Calculations on tetragonal Ag2MgSnTe4 [I-4] (under uniaxial strain of +2.4% in the [100] direction) with WC yield an energy relative to the unstrained structure of 1.126 meV/atom and a tension-positive uniaxial stress of 0.454 GPa.

Calculations on Mn2B [I4/mcm] with PBEsol+DMFT yield a highest long-lived on-site d-electron moment in the paramagnetic (PM) phase of 0.352 μ_B, a highest instantaneous on-site magnetic moment of the d electrons of 1.978 μ_B and a m*/m_band of 1.469.

Measurements on unstrained GeAs2Te4 (trigonal, R-3m) find a = 4.083, c = 40.38 Å and a density of 6.26 g/cm³ (X-ray density). Calculations on GeAs2Te4 [R-3m] (-3.6% uniaxial strain along [1-100]) with r2SCAN+rVV10 yield a c-axis lattice parameter of 40.89 Å, a mass density of 6.353 g cm⁻³, an avg. NN distance r_NN of 2.836 Å, a shortest Te–neighbor distance in the first coordination shell of 2.785 Å, a longest Te–neighbour distance in the first coordination sphere of 2.989 Å and an avg. transverse strain ε_T of 1.200 %.

Calculations on monoclinic ordered In0.5Ga0.5S0.75Se0.25 [Cm] (+2% (100) biaxial strain) with SevenNet-0+D3(BJ) (machine-learned potential) (remark: without LO-TO splitting) yield a maximum zone-center phonon frequency (no LO-TO splitting) of 299 cm-1.

With PET-OMat-S (machine-learned potential), we obtain for trigonal B6Ga2N5P3 [P3m1] an elastic constant C44 of 84.44 GPa, a ν_VRH of 0.272, a longitudinal sound speed in the polycrystalline material of 9.163 km s⁻¹, an isotropic aggregate V_S of 5.126 km s⁻¹ and a Θ_D (elastic) of 799.3 K.

Calculations on orthorhombic NPS [I212121] with PBEsol yield a heat of formation of -0.2 eV atom⁻¹.

With HSE06+BSE, we obtain for GaAsO4 [I-4] (on the lattice of AlAsO4) a binding energy E_b of the lowest-energy direct exciton of 1.398 eV, an E_X (lowest bright state) of 4.505 eV and a RI at 589 nm (incl. excitons) of 1.704.

With r2SCAN, we obtain for orthorhombic AlSi2Y2 [Immm] (-1% (001) biaxial strain) (remark: without LO-TO splitting) a maximum zone-center phonon frequency (no LO-TO splitting) of 379 cm-1.

Calculations on monoclinic Nb2PtTa2 [Cm] with HISS yield an electronic density of states near the Fermi level (within about 0.2 eV) of 0.577 states/eV per atom.

With PET-OMAD-S (machine-learned potential), we obtain for ZrV3C4 [Pm-3m] (on the lattice of TaV3C4) a lowest optical-branch frequency at the BZ center (negative for an imaginary mode) of 177.2 cm-1.

Calculations on cubic AgCo4Nb [F-43m] with HSE06 (remark: doubtful) yield a total magnetic moment per atom of 1.0 Bohr magnetons per atom.

Calculations on Ca3SeC3 [P-6m2] (+2% biaxial strain in the (0001) plane) with DD-RSH-CAM yield a calculated bandgap of 2.4 eV.